Simulation summary

TiO5Se (Pnma, orthorhombic) was studied in DFT (r2SCAN), where its mean electron effective mass equals 1.20 m_e.

Within r²SCAN+rVV10, C24H36N2O6S2 (P-1, triclinic) is found to have a mean electron effective mass of 46.00 m_e.

Within r²SCAN+rVV10, HoTb2Tl3Se6 (C2/m, monoclinic) is found to have a mean electron effective mass of 0.72 m_e.

AgHg2O5N (Pnma, orthorhombic) was studied in r²SCAN+rVV10, where its mean electron effective mass equals 0.62 m_e.

Within DFT (r2SCAN), perrierite-type Ti5Sr4Si4O22 (C2/m, monoclinic) is found to have a mean electron effective mass of 0.97 m_e.

Pr2Cu2O2TeSe (P4mm) was studied in DFT (r2SCAN), where its mean electron effective mass equals 0.42 m_e.

C12H8Br2GeN2 (C2/c) was studied in r²SCAN+rVV10, where its mean electron effective mass equals 3.50 m_e.

PaCdF6 (Fm-3m, cubic) was studied in DFT (r2SCAN), where its mean electron effective mass equals 2.50 m_e.

Within DFT (r2SCAN), SnBa3O4 (Pmn21, orthorhombic) is found to have a mean electron effective mass of 1.20 m_e.

Within DFT (r2SCAN), Na3InP2O8 (P21/c, monoclinic) is found to have a mean electron effective mass of 0.53 m_e.

C14H17NO2 (P21, monoclinic) was studied in r²SCAN+rVV10, where its mean electron effective mass equals 13.00 m_e.

Within r²SCAN+rVV10, C12H15Cl2O4P (P21) is found to have a mean electron effective mass of 11.00 m_e.

Within DFT (r2SCAN), CdAgCs2F6 (I4/mmm, tetragonal) is found to have a mean electron effective mass of 3.40 m_e.

C15H9NO4S (P-1, triclinic) was studied in r²SCAN+rVV10, where its mean electron effective mass equals 3.50 m_e.

Mg2NbN3 (C2/c) was studied in DFT (r2SCAN), where its mean electron effective mass equals 0.68 m_e.

Within r²SCAN+rVV10, BaBr4 (P-1, triclinic) is found to have a mean electron effective mass of 2.60 m_e.